Calculated properties

Crystal, Space group, System, Theory, Density of states at the Fermi level [states/eV per atom]
intermetallic PtNi3Al4, P4/mmm, "+2.4% (001) biaxial strain, out-of-plane dimension fixed", DFT (PBEsol), 0.426